pristine Ru(0001), tetraisopropoxohafnium adsorbed, surface cell area 1.57 nm², p = 10 Pa by transition-state theory on r2SCAN+rVV10 → log10 θeq of the intact molecule at 250 °C, neglecting reactions 0.0
pristine W(110), HfI4 adsorbed on a full inhibitor layer of (dimethylamino)trimethylsilane (bound by SiMe3(NMe2) → SiC5H14N* + ½ H2; 2.0 per nm²), surface cell area 1.48 nm², p = 10 Pa by transition-state theory on rev-vdW-DF2//r2SCAN+rVV10 (remark: not checked against measurements; it binds more strongly between the inhibitors; with estimated vibrations) → log10 θeq of the intact molecule at 250 °C, neglecting reactions -11.0
amorphous Si3N4 with 4.3 NH2 and 4.3 NH per nm², tris(cyclopentadienyl)lanthanum adsorbed, 1.16 nm² cell, gas at 10 Pa by transition-state theory on optB88-vdW//r2SCAN+rVV10 (remark: not checked against measurements; one patch of a glass that a learned potential made; the slab has a lower form) → log10 θeq of the intact molecule at 250 °C, neglecting reactions 0.0
OH-terminated amorphous SiO2 (4.1 OH nm⁻²), Hf(NO3)4 adsorbed on a full inhibitor layer of (dimethylamino)trimethylsilane (bound by SiMe3(NMe2) + H* → SiC3H9* + C2H7N; 2.8 per nm²), less one molecule per cell,, surface cell area 1.45 nm², p = 10 Pa by transition-state theory on rev-vdW-DF2//r2SCAN+rVV10 (remark: not checked against measurements; one patch of a glass that a learned potential made; the slab has a lower form; with estimated vibrations) → log10 θeq of the intact molecule at 250 °C, neglecting reactions -8.9
OH-terminated amorphous HfO2 (6.7 OH nm⁻²), bis(cyclopentadienyl)dimethylhafnium adsorbed on a full inhibitor layer of trimethoxy(propyl)silane (bound by Si(nPr)(OMe)3 + H* → SiC5H13O2* + CH4O; 2.5 per nm²), surface cell area 1.19 nm², p = 10 Pa by transition-state theory on rev-vdW-DF2//r2SCAN+rVV10 (remark: not checked against measurements; one patch of a glass that a learned potential made; with estimated vibrations) → log10 θeq of the intact molecule at 250 °C, neglecting reactions -9.0
wurtzite-structure (B4) CoO(0001) with 5.7 bridging OH per nm², standing in for the native oxide of cobalt, acetylacetone (enol) adsorbed, surface cell area 1.40 nm², p = 10 Pa by transition-state theory on r2SCAN+rVV10 (remark: not checked against measurements) → log10 θeq of the intact molecule at 250 °C, neglecting reactions -5.8
pristine Mo(110), bis(cyclopentadienyl)dihydridomolybdenum adsorbed on a full inhibitor layer of bis(dimethylamino)dimethylsilane (bound by SiMe2(NMe2)2 → SiC6H17N2* + ½ H2; 2.0 per nm²), surface cell area 1.54 nm², p = 10 Pa by transition-state theory on rev-vdW-DF2//r2SCAN+rVV10 (remark: not checked against measurements; with estimated vibrations) → log10 θeq of the intact molecule at 250 °C, neglecting reactions -7.9
pristine Cu(111), HfCl4 adsorbed on a full inhibitor layer of 1,3-dimethylimidazol-2-ylidene (bound by IMe → C5H7N2* + ½ H2; 3.4 per nm²), surface cell area 1.48 nm², p = 10 Pa by transition-state theory on optB88-vdW//r2SCAN+rVV10 (remark: not checked against measurements; the adsorbed precursor has a lower state, perhaps behind a barrier; with estimated vibrations) → log10 θeq of the intact molecule at 250 °C, neglecting reactions -5.7
hydroxylated monoclinic ZrO2(-111), with 4.5 bridging OH per nm², H2O adsorbed on a full inhibitor layer of butanal (bound by butanal + H* → C4H9O*; 3.0 per nm²), 1.33 nm² cell, gas at 10 Pa by transition-state theory on optB88-vdW//r2SCAN+rVV10 (remark: r2SCAN+rVV10 missed its lab check on layers' densities and losses) → log10 θeq of the intact molecule at 250 °C, neglecting reactions -1.2
H-capped silicon (100)-(2×1) surface, one H on each atom of the dimers, (benzene)(1,3-cyclohexadiene)ruthenium adsorbed, surface cell area 1.18 nm², p = 10 Pa by transition-state theory on r2SCAN+rVV10 (remark: not checked against measurements) → log10 θeq of the intact molecule at 250 °C, neglecting reactions -8.6
bare TiN(100), HfCl4 adsorbed on a full inhibitor layer of acetic acid (bound by AcOH → C2H3O2* + ½ H2; 5.6 per nm²), 1.78 nm² cell, gas at 10 Pa by transition-state theory on r2SCAN+rVV10 (remark: not checked against measurements; with estimated vibrations) → log10 θeq of the intact molecule at 250 °C, neglecting reactions -9.7
OH-terminated amorphous Al2O3 (7.2 OH nm⁻²), pyridine adsorbed, surface cell area 1.11 nm², p = 10 Pa by transition-state theory on r2SCAN+rVV10 (remark: not checked against measurements; includes a surface proton's move; one patch of a glass that a learned potential made; the slab has a lower form) → log10 θeq of the intact molecule at 250 °C, neglecting reactions -0.2